formula; system; functional; remark; binding energy to the surface (negative if bound) [eV]
SiH2(NHtBu)2 adsorbed on bare rutile SnO2(110); molecular adsorption, coverage 0.58 nm⁻²; rev-vdW-DF2//r2SCAN+rVV10; "not checked against measurements; depends on the slab's thickness; at best metastable, as a reacted form is lower in r2SCAN+rVV10"; -2.19